First-principles data

[vdW-DF-C09] Ba₃ScIr₂O₉ (No. 164), Y_Ba defect (site 1 of 2), 1/6 substitution (remark: doubtful: it includes the strain energy of another functional's geometry): substitution energy E_sub = -1.04 eV
[DFT-PBEsol] Cd₅ZnS₄Te₂ (No. 25): V/N = 26.7 Å3/atom
[BEEF-vdW] V₂CrS₄Se₂ (No. 156), P_Se defect (site 2 of 2), 1/8 substitution (remark: doubtful): substitution energy E_sub = 1.04 eV
[DFT-PBEsol] K₂SbBr₅(001) surface (No. 5), 15.7 Å thin film: IP = 5.63 eV
[DFT-r2SCAN] Ga5Ge (Cmmm), (010) surface, 11.9 Å film: E_vac − EF = 4.43 eV
[DFT-r2SCAN] Y₃MnAl₃Ge₂(101̄0) surface (No. 189), 11.9 Å thin film (remark: not the ground state): specific surface energy = 1.26 J m-2
[PBEsol+D3] ordered MgS₀.₅Se₀.₅(110) surface (No. 122), 10.2 Å thin film (remark: doubtful: it includes the strain energy of another functional's geometry): specific surface energy = 0.77 J m-2
[HSE03] AgZn2BO4 (I-42m), (100) surface, 7.1 Å film: IP = 7.21 eV
[DFT-HSE06] zircon (ZrSiO₄), Mo_Zr defect, 1/6 substitution: computed max. energy gap near EF = 1.405 eV, computed gap between the highest occupied and lowest unoccupied levels = 1.325 eV, M_tot per cell = 2 μ_B, maximum atom-resolved spin moment = 1.713 μ_B [observed: undoped ZrSiO4 (body-centred tetragonal, I41/amd): band gap = 6.5 eV (approximate experimental value)]
[MS-PBEl] LaHfP₂ (No. 166), Vac_La (q = 0) defect, 28-atom supercell, elemental reference states (remark: doubtful: it includes the strain energy of another functional's geometry): defect formation enthalpy ΔHf = 3.90 eV
[HSE12s+SOC] MgPt₂Al (No. 123): DOS within ~0.2 eV of EF = 0.228 states/eV per atom, mean Fermi speed = 8.339 10⁵ m/s
[r2SCAN-L] Zr₄Ti₂NbN₇ (No. 166): DOS within ~0.4 eV of EF = 0.405 states/eV per atom
[SCAN] Ge2Se3 (R-3m), Sb substituting for Se (6-fold site), 1 in 21: DOS within ~0.4 eV of EF = 0.397 states/eV per atom
[DFT-r2SCAN] Nb₁₆FeCo₁₅Si₁₆ (No. 217): a = 11.21 Å
[DFT-r2SCAN] RbPtO₆I (No. 149) (remark: doubtful): effective mass of electrons = 1.92 m_e
[DFT-r2SCAN] Sc₂CoAl₈ (No. 123), Alᵢ (q = 0) defect, simulation box of 33 atoms: DOS within ~0.4 eV of EF = 0.345 states/eV per atom
[DFT-r2SCAN] LaY₂In₉ (No. 123), Ta_Y defect, 1/4 substitution: DOS within ~0.4 eV of EF = 0.435 states/eV per atom
[HISS+SOC] BaInGa2Ge (C2), (100) surface, 4.8 Å film (remark: doubtful: it includes the strain energy of another functional's geometry): specific surface energy = 0.56 J m-2
[DFT (LDA)] Nb₃N₂(101̄1) surface (No. 167), 8.7 Å thin film: DOS within ~0.2 eV of EF = 0.509 states/eV per atom
[MS-PBEl] Mg₂Pd₃Zn₄(010) surface (No. 12), 5.9 Å thin film (remark: doubtful: it includes the strain energy of another functional's geometry): specific surface energy = 1.26 J m-2
[DFT-r2SCAN] FeSeS (P21/c), (010) surface, 11.0 Å film: computed minimum vertical band gap = 0.622 eV
[DFT (LDA)] ScNbO4 (C2/m), (110) surface, 11.1 Å film: electron affinity = 3.88 eV
[optPBE-vdW] Ti5RuAlC3 (R3m), N substituting for C (site 3 of 3), 1 in 12: DOS within ~0.4 eV of EF = 0.476 states/eV per atom
[DFT-HSE06] AuAsO₄(100) surface (No. 82), 9.0 Å thin film: IP = 9.11 eV
[DFT-HSE06] Nb₈Ir (No. 69), Nb_Ir (q = 0) defect, simulation box of 36 atoms: DOS within ~0.4 eV of EF = 0.850 states/eV per atom
[DFT-PBEsol] Cd3ZnTe4 (I-42m): C44 = 22.75 GPa, polycrystalline Poisson's ratio ν (Hill average) = 0.334, longitudinal acoustic velocity (polycrystalline average) = 3.356 km s⁻¹, aggregate shear-wave velocity VS = 1.675 km s⁻¹, θD from elastic constants = 175.9 K
[PET-OMat-S (machine-learned potential)] Ca₄LaY₃Te₈ (No. 166), Br_Te defect (next to 3 Ca, 1 La and 2 Y), 1/16 substitution: substitution energy E_sub = 0.56 eV
[r2SCAN+rVV10] PdCu3Ag5 (Imm2): DOS within ~0.4 eV of EF = 0.259 states/eV per atom
[BEEF-vdW] RuCo₃Cu (No. 160): DOS within ~0.2 eV of EF = 1.123 states/eV per atom, DOS spin polarization near EF = -35.35 %, maximum atom-resolved spin moment = 1.687 μ_B
[DFT-PBEsol] BeHg₂Te₃(100) surface (No. 36), 6.5 Å thin film: IP = 5.20 eV
[DFT-HSE06] ordered Hf₀.₅Zr₀.₅B₂(112̄0) surface (No. 191), 9.4 Å thin film: computed VBM–CBM gap = 0.00 eV
[DFT-r2SCAN] Cd₂SPo (No. 122): C33 = 56.38 GPa, C44 = 21.26 GPa, polycrystalline Poisson's ratio ν (Hill average) = 0.362, longitudinal acoustic velocity (polycrystalline average) = 3.231 km s⁻¹, aggregate shear-wave velocity VS = 1.504 km s⁻¹, θD from elastic constants = 160.2 K